Computed values

## non-crystalline Al₂O₃ with 7.2 surface OH groups per square nanometer, reaction [C4H9O3P]H* + Mo(NtBu)2(NMe2)2 → [C4H9O3P]Mo(NtBu)2(NMe2)* + HNMe2 (Mo(NtBu)2(NMe2)2 = bis(tert-butylimido)bis(dimethylamido)molybdenum) at a full inhibitor layer of butylphosphonic acid (bound by BuPO3H2 + OH* → PC4H10O3* + H2O; 5.4 per nm²), lateral cell area: 1.11 nm²
optB88-vdW//r2SCAN+rVV10 results
remark: not checked against measurements; one patch of a glass that a learned potential made; the reference layer relaxed to a lower form; the slab has a lower form
saddle-point energy relative to the isolated reactants: 0.00 eV

## non-crystalline SiO₂ with 4.1 surface OH groups per square nanometer, reaction O-H* + MoF6 → O-MoF5* + HF at a full inhibitor layer of acetylacetone (enol) (bound by Hacac → C5H7O2* + H*; 0.7 per nm²), lateral cell area: 1.45 nm²
r2SCAN+rVV10 results
remark: not checked against measurements; one patch of a glass that a learned potential made; the slab has a lower form
saddle-point energy relative to the isolated reactants: -0.14 eV
ΔE‡ (from the adsorbed state): 0.59 eV
adsorbed-product state energy with respect to the isolated reactants: -0.62 eV
energy of the separated products relative to the separated reactants: -0.12 eV

## bare ruthenium(0001), reaction Hf(NMe2)4 → Hf(NMe2)3* + NMe2* (Hf(NMe2)4 = tetrakis(dimethylamido)hafnium) at a full inhibitor layer of 1-hexyne (bound by BuCCH → C6H9* + ½ H2; 6.3 per nm²), lateral cell area: 1.57 nm²
optB88-vdW//r2SCAN+rVV10 results
remark: not checked against measurements; a structure isn't fully relaxed; a surface atom is drawn up, over an unknown barrier; from a constrained structure, not a true saddle
saddle-point energy relative to the isolated reactants: 7.59 eV
ΔE‡ (from the adsorbed state): 8.41 eV
inhibitor-induced shift in transition-state energy (inhibited minus uninhibited surface, each at its best site): 10.15 eV

## non-crystalline Si₃N₄ with 4.3 surface NH₂ and 4.3 surface NH per square nanometer, reaction [C5H7O2]* + Ru(C6H6)(chd) → [C5H7O2]Ru(C6H6)* + chd (Ru(C6H6)(chd) = (benzene)(1,3-cyclohexadiene)ruthenium) at a full inhibitor layer of acetylacetone (enol) (bound by Hacac + NH2* → C5H7O2* + NH3; 3.4 per nm²), less one molecule per cell,, lateral cell area: 1.16 nm²
rev-vdW-DF2//r2SCAN+rVV10 results
remark: not checked against measurements; from a constrained structure, not a true saddle; its edge-sharing tetrahedra may be unusually reactive; one patch of a glass that a learned potential made; the slab has a lower form; the true top may be higher
saddle-point energy relative to the isolated reactants: 2.04 eV
ΔE‡ (from the adsorbed state): 2.59 eV